| Formula | Space group | Theory | Result |
|---|---|---|---|
| triclinic C6H13N15O5 | #2 | r2SCAN+rVV10 shifted to the HSE06 gap | RI at 589 nm (vibration direction 38° from a) 1.53; real part of the refractive index at 589 nm with the electric field 50° off the b axis 1.88; n at 589 nm along the indicatrix axis 42° from the crystallographic c axis 2.00 |
| xilingolite (Pb3Bi2S6) | - | r2SCAN shifted to the HSE06 gap with spin–orbit coupling | principal refractive index at 589 nm (axis nearly normal to the ab plane) 4.21; RI at 589 nm (along b) 4.65; RI at 589 nm (vibration direction 5° from a) 4.62 |
| monoclinic CsFeI3 | #15 | r2SCAN+U+rVV10 shifted to the HSE06 gap | RI at 589 nm (vibration direction 35° from a) 2.07; RI at 589 nm (along b) 2.07; n at 589 nm along the indicatrix axis 34° from the crystallographic c axis 2.13 |
| rhombohedral Mn2FeTaO6 | #146 | r2SCAN+U shifted to the HSE06 gap | index of refraction at 589 nm for light polarized perpendicular to the c-axis 2.38; refractive index n in the crystallographic c direction at λ = 589 nm 2.29 |
| MgZnSi2O6 | Pbca | r2SCAN shifted to the HSE06 gap | n (E ∥ a, λ = 589 nm) 1.68; RI at 589 nm (along b) 1.67; refractive index n in the crystallographic c direction at λ = 589 nm 1.66 |
| orthorhombic LaTiO2N | #24 | r2SCAN shifted to the HSE06 gap | n (E ∥ a, λ = 589 nm) 2.86; RI at 589 nm (along b) 3.32; refractive index n in the crystallographic c direction at λ = 589 nm 2.60 |
| orthorhombic RbHg2InTe4 | #23 | r2SCAN+rVV10 shifted to the HSE06 gap | n (E ∥ a, λ = 589 nm) 3.62; RI at 589 nm (along b) 3.21; refractive index n in the crystallographic c direction at λ = 589 nm 2.66 |
| monoclinic SrV2O6 | #15 | r2SCAN shifted to the HSE06 gap | n at 589 nm along the indicatrix axis 14° from the crystallographic c axis 1.85; RI at 589 nm (vibration direction 33° from a) 1.89; RI at 589 nm (along b) 1.94 |
| monoclinic Gd3SbO3 | #12 | r2SCAN shifted to the HSE06 gap | real part of the refractive index at 589 nm with the electric field 16° off the b axis 2.92; RI at 589 nm (vibration direction 22° from a) 2.91; n at 589 nm along the indicatrix axis 43° from the crystallographic c axis 3.38 |
| triclinic C9H14CuF3O3S | #2 | r2SCAN+rVV10 shifted to the HSE06 gap | RI at 589 nm (vibration direction 27° from a) 1.58; real part of the refractive index at 589 nm with the electric field 30° off the b axis 1.61; n at 589 nm along the indicatrix axis 33° from the crystallographic c axis 1.64 |
| rhombohedral BaPdF6 | #148 | r2SCAN shifted to the HSE06 gap | index of refraction at 589 nm for light polarized perpendicular to the c-axis 1.69; refractive index n in the crystallographic c direction at λ = 589 nm 1.70 |
| monoclinic K4(Se2)(SeH)2 | #12 | r2SCAN+rVV10 shifted to the HSE06 gap | RI at 589 nm (along b) 1.86; RI at 589 nm (vibration direction 39° from a) 1.89; n at 589 nm along the indicatrix axis 18° from the crystallographic c axis 2.05 |
| orthorhombic K2O2 | #64 | r2SCAN shifted to the HSE06 gap | n (E ∥ a, λ = 589 nm) 1.52; RI at 589 nm (along b) 1.64; refractive index n in the crystallographic c direction at λ = 589 nm 1.59 |
| hexagonal RaSr3Mn4O12 | #187 | r2SCAN+U shifted to the HSE06 gap | index of refraction at 589 nm for light polarized perpendicular to the c-axis 2.37; refractive index n in the crystallographic c direction at λ = 589 nm 2.53 |
| K2CrF5 | C2/c | r2SCAN+U shifted to the HSE06 gap | refractive index n in the crystallographic c direction at λ = 589 nm 1.45; n(589 nm) for E ⊥ bc 1.47; RI at 589 nm (along b) 1.47 |
| tetragonal BaGe2As2 | #105 | r2SCAN+rVV10 shifted to the HSE06 gap | index of refraction at 589 nm for light polarized perpendicular to the c-axis 4.82; refractive index n in the crystallographic c direction at λ = 589 nm 4.28 |
| trigonal TiFe3Si2 | #164 | r2SCAN shifted to the HSE06 gap | index of refraction at 589 nm for light polarized perpendicular to the c-axis 5.27; refractive index n in the crystallographic c direction at λ = 589 nm 5.81 |
| triclinic C9H18Cl2N6OS | #2 | r2SCAN+rVV10 shifted to the HSE06 gap | n at 589 nm along the indicatrix axis 18° from the crystallographic c axis 1.56; RI at 589 nm (vibration direction 29° from a) 1.81; real part of the refractive index at 589 nm with the electric field 41° off the b axis 2.21 |
| orthorhombic PbCu3TeO7 | #62 | r2SCAN shifted to the HSE06 gap | n (E ∥ a, λ = 589 nm) 2.26; RI at 589 nm (along b) 2.36; refractive index n in the crystallographic c direction at λ = 589 nm 2.34 |
| Tl3RuBr7 | P1 | r2SCAN+rVV10 shifted to the HSE06 gap | RI at 589 nm (vibration direction 53° from a) 2.60; RI at 589 nm (vibration direction 38° from a) 2.48; real part of the refractive index at 589 nm with the electric field 31° off the b axis 2.69 |
| tetragonal BaTaO2N | #99 | r2SCAN shifted to the HSE06 gap | index of refraction at 589 nm for light polarized perpendicular to the c-axis 2.25; refractive index n in the crystallographic c direction at λ = 589 nm 2.53 |
| orthorhombic Y3MnS6 | #36 | r2SCAN shifted to the HSE06 gap | n (E ∥ a, λ = 589 nm) 2.52; RI at 589 nm (along b) 2.56; refractive index n in the crystallographic c direction at λ = 589 nm 2.26 |
| orthorhombic Ga2GeO5 | #58 | r2SCAN shifted to the HSE06 gap | n (E ∥ a, λ = 589 nm) 1.77; RI at 589 nm (along b) 1.78; refractive index n in the crystallographic c direction at λ = 589 nm 1.77 |
| trigonal BaVTeO6 | #163 | r2SCAN shifted to the HSE06 gap | index of refraction at 589 nm for light polarized perpendicular to the c-axis 1.99; refractive index n in the crystallographic c direction at λ = 589 nm 1.87 |
| trigonal SrInPuCl6 | #163 | r2SCAN+rVV10 shifted to the HSE06 gap | index of refraction at 589 nm for light polarized perpendicular to the c-axis 1.76; refractive index n in the crystallographic c direction at λ = 589 nm 1.72 |
| monoclinic C14H20Br3IN2 | #15 | r2SCAN+rVV10 shifted to the HSE06 gap | RI at 589 nm (along b) 1.69; n at 589 nm along the indicatrix axis 26° from the crystallographic c axis 1.69; RI at 589 nm (vibration direction 44° from a) 2.18 |
| Cs3CoO3 | Cmcm | r2SCAN+U+rVV10 shifted to the HSE06 gap | n (E ∥ a, λ = 589 nm) 1.93; RI at 589 nm (along b) 1.87; refractive index n in the crystallographic c direction at λ = 589 nm 1.75 |
| trigonal PrNdGeI2 | #156 | r2SCAN+rVV10 shifted to the HSE06 gap | index of refraction at 589 nm for light polarized perpendicular to the c-axis 1.73; refractive index n in the crystallographic c direction at λ = 589 nm 2.98 |
| trigonal RaPb2Br6 | #162 | r2SCAN+rVV10 shifted to the HSE06 gap | index of refraction at 589 nm for light polarized perpendicular to the c-axis 2.05; refractive index n in the crystallographic c direction at λ = 589 nm 2.04 |
| NaYS2 | R-3m | r2SCAN shifted to the HSE06 gap | index of refraction at 589 nm for light polarized perpendicular to the c-axis 2.33; refractive index n in the crystallographic c direction at λ = 589 nm 2.20 |
| triclinic RbK2TiBr6 | #1 | r2SCAN+U+rVV10 shifted to the HSE06 gap | RI at 589 nm (vibration direction 64° from a) 1.75; n at 589 nm along the indicatrix axis 21° from the crystallographic c axis 1.76; real part of the refractive index at 589 nm with the electric field 26° off the b axis 1.77 |
| monoclinic TlSbO2 | #15 | r2SCAN+rVV10 shifted to the HSE06 gap | RI at 589 nm (along b) 2.32; RI at 589 nm (vibration direction 12° from a) 2.47; n at 589 nm along the indicatrix axis 26° from the crystallographic c axis 2.52 |